At the PET-MAD-S 1.6+D3(BJ) (machine-learned potential) level, monoclinic GaSc4N5 (space group C2/m) shows a shear modulus (VRH average) of 148.7 GPa, an aggregate Young's modulus Y (VRH) of 360.1 GPa, a ν_VRH of 0.211, an aggregate compressional wave velocity VP of 9.095 km s⁻¹, a vt (polycrystal) of 5.505 km s⁻¹ and a Debye temperature (elastic) of 819.1 K.